First-principles data

Formula, Symmetry, Case, Theory, Result
rhombohedral TlAg2RuCl6, "R-3, no. 148", -, HSE06, computed direct band gap 1.88 eV
LaCo2, R3m, -, r2SCAN, modulus of rigidity (G) 30.4 GPa; elastic modulus (E) 80.6 GPa; Poisson's ratio (μ) 0.33; calculated density 8.48 g/cm3; bulk modulus under hydrostatic loading 75.9 GPa; universal elastic anisotropy index 0.55
tetragonal HfTaAl2, "P4/mmm, no. 123", -, r2SCAN, "L* 78; CIE 1976 a* coordinate 1; colour coordinate b* 8; CIE 1976 a,b chroma 8"
tetragonal NaTlCl4, "I41/a, no. 88", -, r2SCAN+rVV10, conduction-band effective mass 0.53 m_e
rhombohedral Y8Ge3Te4Se, "R-3m, no. 166", -, r2SCAN+rVV10, real part of the dielectric function at 633 nm 6.7; imaginary part of the relative permittivity at 633 nm 10
Ni7Pt, Fm-3m, -, r2SCAN, "relative change in magnetic moment per unit volumetric strain, (dM/M)/(dV/V) 0.92; bulk modulus under hydrostatic loading 214 GPa"
triclinic C12H7CuF5N, "P-1, no. 2", -, r2SCAN+rVV10, energy spacing of the two uppermost valence bands 0.52 eV
tetragonal YRh2Sn, "P4/mmm, no. 123", -, r2SCAN, reflectance at a wavelength of 450 nm 42 %; reflectance at a wavelength of 550 nm 56 %; reflectance at a wavelength of 633 nm 55 %; reflectance at a wavelength of 650 nm 54 %
Bi3SbS6, P21/m, 121Sb Mössbauer spectrum, r2SCAN+rVV10, isomer shift at Sb nuclei (InSb standard) -6.28 mm/s; eQV_zz(Sb) 7.83 mm/s; main component V_zz of the EFG tensor at Sb -17.9 ×10²¹ V/m²; electric field gradient asymmetry η at the antimony nucleus 0.19
tetragonal Zr2MnRu, "P4/mmm, no. 123", -, r2SCAN, imaginary part of the dielectric constant due to interband transitions at 0.5 eV 62; imaginary part of the dielectric constant due to interband transitions at 0.75 eV 50; imaginary part of the dielectric constant due to interband transitions at 1 eV 58; imaginary part of the dielectric constant due to interband transitions at 1.25 eV 46; imaginary part of the dielectric constant due to interband transitions at 1.5 eV 31; imaginary part of the dielectric constant due to interband transitions at 2 eV 23
tetragonal Ti2MnNiPt2Al2, "P-4m2, no. 115", -, r2SCAN, reflectance at a wavelength of 450 nm 55 %; reflectance at a wavelength of 550 nm 54 %; reflectance at a wavelength of 633 nm 50 %; reflectance at a wavelength of 650 nm 49 %
Y12Co6Al, Im-3, -, r2SCAN, Y 4d partial density of states at the Fermi level per eV per Y atom 0.66; Co 3d partial density of states at the Fermi level per eV per Co atom 0.66; Al 3p partial density of states at the Fermi level per eV per Al atom 0.32